Calculated properties

At the PBEsol on r²SCAN+rVV10 geometries level, the short-circuited TaN(111)/Pca2_1-Hf0.5Zr0.5O2(001)/TaN(111) heterostructure with each electrode terminated by its Ta plane (ordered-alloy film of 8 cation layers, rocksalt TaN strained to the film lattice, monodomain with sharp interfaces, P relative to cubic fluorite, 1/2 H added per outermost cation at the top interface, P directed toward the top electrode) (remark: not checked against measurements; an electrode reconstructed; an electrode reconstructed in the reference capacitor) shows a shift of the top interface's electron barrier from the stoichiometric interface's of -0.72 eV. At the DD-RSH-CAM level, substitutional Rh on the Pb site (Rh_Pb) in ordered PbZr0.5Ti0.5O3 (R3m) (lattice site of multiplicity 3 and Wyckoff letter a, bonded to 9 O, bond lengths averaging 2.77 Å) shows a distance from the Rh atom to its nearest neighbour, O (charge +4) of 1.85 Å, a displacement of the Rh atom from the lattice site (charge +4) of 1.54 Å, a distance from the Rh atom to its nearest neighbour, O (charge +3) of 1.83 Å, a displacement of the Rh atom from the lattice site (charge +3) of 1.92 Å, a distance from the Rh atom to its nearest neighbour, O (charge +1) of 1.89 Å and a displacement of the Rh atom from the lattice site (charge +1) of 0.83 Å. At the r²SCAN-D4//ωB97X-D3(BJ) level, the gas-phase silylation Co(EtCp)2 + SiH4 → Co(EtCp)(SiH3) + EtCpH (EtCpH: 1-ethylcyclopentadiene) (remark: not checked against measurements; the saddle lies below the separated products) shows an activation enthalpy at 298 K (from separated reactants, quartet path) of 176.6 kJ/mol. At the r²SCAN+rVV10//rev-vdW-DF2 level, the dissociation of adsorbed SiH2Cl2 into adsorbed SiH2Cl and Cl on CO-precovered Ni/Si-terminated NiSi(111) (8.6 CO/nm²) (slab cell with a surface area of 1.16 nm²) (remark: the same calculation in rev-vdW-DF2 missed its lab check on clean surfaces' barriers; the surface itself rearranges; the barrier may be too high, as the path starts above the reactants' lowest state; the layer rearranges into a higher form than its reference, and a lower one may exist) shows an activation barrier from the adsorbed reactant of 3.08 eV. According to RPBE//rev-vdW-DF2, the decomposition of surface-bound RhF6 to surface-bound RhF5 and F on Rh(111) with 7.9 coadsorbed CO per nm² (slab cell with a surface area of 1.01 nm²) (remark: it binds differently on the clean surface) has an energy of the transition state less that on the clean surface, both relative to the gas of 1.59 eV. At the r2SCAN meta-GGA level, the Ba–W complex (Ba_Hf–W_Hf) in m-hafnium oxide (lowest-energy configuration for each charge state) (remark: the supercell may bias an open shell's anisotropy; not checked against measurements) shows a lowest principal value of the elastic dipole (positive if it expands the crystal) (charge -1, Fermi level at the valence band top) of 16.5 eV, a middle principal value of the elastic dipole (positive if it expands the crystal) (charge -1, Fermi level at the valence band top) of 23.0 eV and a highest principal value of the elastic dipole (positive if it expands the crystal) (charge -1, Fermi level at the valence band top) of 40.8 eV. At the rev-vdW-DF2 level, CNH2 adsorbed on the Pt(111) surface shows a shortest bond from adsorbate C to surface Pt of 2.00 Å, a C-N bond length within the adsorbate of 1.34 Å and a N-H bond length within the adsorbate of 1.02 Å. According to r²SCAN on r²SCAN+rVV10 geometries, the reaction B-O + HBr → B-Br + H-O of one molecule with one B-O bond in borophosphosilicate glass with three B and two P to 14 Si (modelled as Si28B6P4O75) (at one 1.35 Å bond picked as typical, with the attacked B bonded to 3 O, and the leaving O to 1 B and 1 Si at an angle of 142° to the bond) (remark: not checked against measurements; the glass is a bond-switching model) has an energy of the molecule beside the bond before it reacts (relative to the free gas and the empty glass) of 0.25 eV. According to PBEsol + non-self-consistent spin-orbit coupling on rescaled r²SCAN geometries, a free-standing (0001) nanofilm (thickness 2.2 nm) of niobium disilicide (P6_222) (10-monolayer film, J ∥ [11-20], 300 K) (remark: not checked against measurements) has a ballistic conductance per width (Fermi level shifted by -0.2 eV) of 9.99 G₀/nm, a ballistic conductance per width (Fermi level shifted by -0.1 eV) of 10.6 G₀/nm, a ballistic conductance per width (Fermi level shifted by +0.1 eV) of 10.3 G₀/nm and a ballistic conductance per width (Fermi level shifted by +0.2 eV) of 9.66 G₀/nm. At the harmonic transition-state theory on r²SCAN+rVV10//rev-vdW-DF2 level, dissociation of adsorbed N2H4 into 2 adsorbed NH2 on Ru(0001) at an O precoverage of 5.9 nm⁻² (slab cell with a surface area of 1.02 nm²) (remark: the same calculation in rev-vdW-DF2 missed its lab check on clean surfaces' barriers; any barrier to entering the layer is left out) shows a log10 of the reaction probability per collision from the gas (300 °C, if the layer doesn't block it) of 0.0. At the r2SCAN meta-GGA level, F diffusion along the coherent interface of W(001) with TiN(001) (periodic interface cell with 1:1 surface cells, 0° between the lattices, TiN strain 5.9% × 5.9%) (remark: this method missed its lab check; an idealized interface; metastable, as the host can rebuild around the defect) shows a migration barrier of the interstitial F (along [010]) of 0.73 eV and a migration barrier of the interstitial F (along [-100]) of 0.73 eV. According to r2SCAN meta-GGA, a Ga atom (bonded to 5 O; 3.56 Å from the defect) at interstitial H (charge -1; as a hydroxyl; nearest metals Ga at 2.3 Å, Zn at 2.4 Å, Zn at 2.6 Å, Zn at 2.7 Å and Zn at 3.0 Å) in amorphous gallium zinc oxide with an atomic Ga:Zn ratio of 1:2 (remark: not checked against measurements; a learned potential made the glass; metals trap two of the electrons, and in HSE06 such forms are almost never as stable as charge +1; includes a lasting rearrangement of the glass; without the cell's charged background, about 0.2 eV higher per unit of positive charge; with the core hole its sign may differ) has an initial-state Ga 1s binding-energy shift (relative to its element's mean in the defect-free film) of -0.07 eV and an initial-state Ga 1s binding-energy shift (relative to the same atom without the defect) of 0.10 eV. At the PBEsol on HSE06 geometries level, a substitutional In impurity (In_C) in diamond (carbon) (charge 0, spin 1/2, about C3v symmetry, nucleus: C with 3 C at 1.49 to 1.51 Å and 1 In at 1.89 Å, 3.11 Å from the atom with the most spin, mean of 3 alike) shows an isotropic ¹³C hyperfine coupling a of 0.74 MHz, an axial ¹³C hyperfine coupling b (A∥ = a + 2b) of 5.13 MHz and a net spin on the atom (in its Voronoi cell) of 0.039 electrons. At the PBEsol on HSE06 geometries level, the La–Cu complex (La_Al–Cu_i) in α-alumina (R-3c) (charge +3, spin 1, about C1 symmetry, nucleus: Cu with 6 O at 1.87 to 1.93 Å and 1 Al at 2.27 Å, part of the defect and with the most spin) (remark: transition-metal guests' couplings missed their lab check; the orbital term is left out, and may be large) shows an axial ⁶³Cu hyperfine coupling b (A∥ = a + 2b) of -8.97 MHz. At the r²SCAN+rVV10 level, CF2 adsorbate on a clean TiO2(001) substrate (anatase phase) (coverage 0.78 per nm², reacted: split into CF (on O and Ti) and F (on Ti), 1 C-F bond opened) (remark: not checked against measurements; the real surface's reconstruction is left out; the surface is metastable, as it has a lower form; other products may be lower) shows a reactive adsorption energy from the gas (negative if exothermic) of -3.68 eV. According to HSE06 hybrid DFT, a V_N–H complex near the Si3N4/polar GaN interface (1.2 Å into amorphous Si3N4 from interface 1 (Ga face, (0001), of GaN)) (remark: one site in one model; the passivant doesn't stay bonded at the defect; not checked against measurements) has a binding energy (positive if bound) relative to a free H atom (charge +2 before and after) of 3.90 eV, a binding energy (positive if bound) relative to a free H atom (Fermi level at the VBM of GaN) of 2.74 eV and a binding energy (positive if bound) relative to a free H atom (Fermi level at mid-gap of GaN) of 2.85 eV. At the DD-RSH-CAM level, Ge on Al's site in rhombohedral LaAlO3 (R-3c) (remark: a lower state may be missing; a further charge may be stable; this method missed its lab check) shows a highest stable charge of 1 e and a lowest stable charge of -1 e. According to GGA-PBEsol, a CuInP2S6-type monolayer of CuAlP2Se6 (in a form with no polar shift, on the polar form's lattice) (remark: not checked against measurements) has an energy relative to the polar form of 0.73 meV per 10-atom cell. According to r²SCAN on r²SCAN+rVV10 geometries, reacted HBr (split into Br (with no bond to the surface) and H (on N)) on amorphous Si3N4 with 4.3 F and 4.3 NH per nm² (coverage 0.86 per nm²) (remark: one small patch, and a learned potential made the glass; the surface is metastable, as it has a lower form; other products may be lower) has a shift of the vacuum level by the adsorbate (relative to the adsorbate-free surface) of 1.26 eV. At the ωB97M-V/C-PCM//B3LYP-D4 level, the aqueous-phase reaction in which HO2⁻ oxidizes the Ge-Ge bond of the germanium model cluster GeH2(GeH3)-GeH3 (one-step oxidation pathway at c_etchant = 1 M, model with 2 additional explicit H₂O) (remark: this method missed its lab check; ωB97M-V's barriers for Ge and SiGe are far above those from measured etch rates) shows a Gibbs energy barrier at 25 °C (largest rise from the reactants or any minimum reached first) of 110.7 kJ/mol and a log10 of the Eyring rate per bond in s⁻¹ (25 °C, 1 mol/L of etchant) of -6.6. At the level of a mean-field microkinetic model on RPBE//rev-vdW-DF2 (worse than guessing on published processes), thermal ALD of CuAl2 on Al/Cu-terminated θ-CuAl2(101) from [CuI]3, then AlI3, then H2 (doses: 10 Pa for 2 s then 100 Pa for 10 s then 100 Pa for 10 s, with 5 s purges) (remark: this model missed its lab check; growth may be false or begin too cold, as the functionals may put it too far downhill; growth from the precursor alone may be false; saturation is unsure, as dense layers rebuild the surface; etching; the amount may depend on the film's assumed reach) shows a net Al growth per cycle (400 °C) of -9.7 atoms/nm² and a net Cu growth per cycle (400 °C) of -4.9 atoms/nm². According to PBEsol on rescaled r²SCAN geometries, I in an interstitial position (I_i) in rhodium aluminide (Pm-3m) (ground-state configuration, 2 Al and 4 Rh around I, matrix Al forced out of lattice positions, I supplied by HI with loss of H2) (remark: not checked against measurements; the small cell strains the interstitial, raising its energy) has a solution energy (without zero-point energy) of 11.60 eV and a solution energy (with zero-point energy from r2SCAN) of 11.63 eV. At the PBEsol ΔSCF on HSE06 geometries level, an O atom (bonded to 1 Si at 1.70 Å and 2 Al at 1.85 to 1.94 Å; 4.7 Å from the defect's centre; 0.8 Å into the amorphous Al2O3 from the interface) at an O vacancy (charge +2; 2.6 Å into the amorphous Al2O3 from the interface) in a stack of amorphous SiO2 with an amorphous Al2O3 overlayer (remark: atoms' shifts narrowly missed their lab check; one small model of the interface) shows a core-level O 1s binding-energy shift (relative to the same atom without the defect) of 2.68 eV, an initial-state part of the O 1s shift (relative to the same atom without the defect) of 2.78 eV and a final-state (screening) part of the O 1s shift (relative to the same atom without the defect) of -0.10 eV. According to r²SCAN on HSE06 geometries, the Y–H complex (Y_Al–H_i) in wurtzite aluminum nitride (charge 0, spin 1/2, about Cs symmetry, nucleus: N with 3 Al at 1.87 Å and 1 Y at 2.22 Å, 2.28 Å from the atom with the most spin) (remark: this charge is never the stable one) has a quadrupole coupling eQVzz/h of ¹⁴N of -1.02 MHz and a net spin on the atom (in its Voronoi cell) of 0.041 electrons. At the r²SCAN+rVV10 level, the reaction Sr-O + NH3 → Sr-NH2 + H-O of one molecule with one Sr-O bond in amorphous SrTiO3 network (site: one bond selected for low TS energy, length: 2.41 Å, attacked Sr neighbours: 7 O, leaving O neighbours: 2 Ti + 1 Sr, angles to the bond at O: 106°, 159°) (remark: a learned potential made the glass; other bonds change too; the attacked bond doesn't fully break) shows a zero-point correction to the reaction energy (from the free gas and the empty glass) of 0.09 eV. At the r²SCAN ΔSCF on HSE06 geometries level, a Zn atom (bonded to 3 O at 1.97 to 2.19 Å and 1 Ga at 2.39 Å; 1.9 Å from the defect's centre; 0.2 Å into the amorphous InGa3Zn2O8 from the interface) at an O vacancy (charge 0; 0.2 Å into the amorphous InGa3Zn2O8 from the interface) in a stack of amorphous InGa3Zn2O8 with an amorphous Al2O3 overlayer (remark: atoms' shifts narrowly missed their lab check; one small model of the interface) shows a core-level Zn 2p binding-energy shift (relative to the same atom without the defect) of -0.14 eV. According to r2SCAN meta-GGA, an In atom (bonded to 6 O; 3.78 Å from the defect) at interstitial H (charge +1; as a hydroxyl; nearest metals In at 2.4 Å, Ga at 2.4 Å, Ga at 2.5 Å, In at 2.6 Å and In at 3.8 Å) in amorphous indium gallium oxide with an atomic In:Ga ratio of 1:1 (remark: such values missed their lab check, which had only other elements; a learned potential made the glass) has a quadrupole coupling C_Q of ¹¹⁵In of -231 MHz and a field-gradient asymmetry η of 0.19. According to r²SCAN ΔSCF, an In atom (with a share of the trapped electrons; neighbours O at 2.09, 2.21, 2.32 and 2.38 Å; nearest metal In at 3.03 Å; 2.85 Å from the defect) at interstitial H (charge -1; as a hydroxyl; nearest metals Zn at 2.5 Å, In at 2.6 Å, In at 2.8 Å, In at 2.9 Å and In at 3.3 Å) in In-Ga-Zn oxide (amorphous, 10:1:1 metal atomic ratio) (remark: not checked against measurements; a learned potential made the glass; it may ionize in a larger cell; metals trap two of the electrons, and in HSE06 such forms are almost never as stable as charge +1; without the cell's charged background, about 0.2 eV higher per unit of positive charge) has a core-level In 3d binding-energy shift (relative to its element's mean in the defect-free film) of -0.48 eV. At the HSE06-D3(BJ)//r²SCAN+rVV10 with a ωB97M-V cluster correction level, the etch step (*O)2SiF2 + HF(g) + H2O(g) → (*O)SiF3 + *OH + H2O(g) (HF breaking the Si-O back bond, with H2O as the proton's relay; once the site has reacted with 1 HF) on α-quartz SiO2(10-10) with 7.6 vicinal silanols per nm² (1.31 nm² cell) (remark: not checked against measurements) shows a co-adsorption energy of both molecules before reaction (negative if bound) of -1.19 eV, a reaction energy (from the separated reactants to the separated products) of -0.27 eV and a reaction energy (from the separated reactants to the adsorbed products, before desorption) of -0.26 eV. At the HSE06 hybrid DFT level, the La–Ta complex (La_Hf–Ta_Hf) in ordered Hf0.5Zr0.5O2 (Pc) (polar orthorhombic phase, Hf and Zr in alternate (001) planes, charge -1, spin 1/2, about C1 symmetry, nucleus: La with 8 O at 2.22 to 2.96 Å, part of the defect, 3.79 Å from the atom with the most spin) (remark: hardly checked against measurements for such a metal; the isotropic part lacks core polarization) shows an isotropic ¹³⁹La hyperfine coupling a of -2.82 MHz and an axial ¹³⁹La hyperfine coupling b (A∥ = a + 2b) of 0.86 MHz. According to r²SCAN with semicore states, an O atom (bonded to 1 In and 2 Ga at 1.88 to 2.23 Å) in amorphous indium gallium oxide with an atomic In:Ga ratio of 3:1 (defect-free quenched configuration #5) (remark: such values missed their lab check; a learned potential made the glass) has a quadrupole coupling C_Q of ¹⁷O of 4.60 MHz. At the HSE06 hybrid DFT level, Mo on Ga's site in β-Ga2O3 (C2/m) (on the Ga site with 6 O neighbours at a mean 2.00 Å, net spin 2 μB at charge +1 and 3 μB at charge 0) (remark: such barriers missed their lab check, and real ones can be far lower) shows a Marcus capture barrier (electron capture at charge +1) of 0.00 eV.